First-principles data

With ωB97M-V/SMD//B3LYP-D4 with no outer waters, we obtain for [Cr(C₂HO₄)(H₂O)₄]²⁺ in aqueous solution (octahedral, quartet, ligand bound by 2 carboxyl O, protonated at carboxyl O; ligand, in any protonation state: oxalate) a Wiberg bond order, Cr–carboxyl O (minimum) of 0.36, a greatest Wiberg BO of any Cr–O(carboxy) bond of 0.46, a minimum chromium–water Wiberg bond index of 0.33 and a maximum Cr–OH₂ Wiberg bond index of 0.36.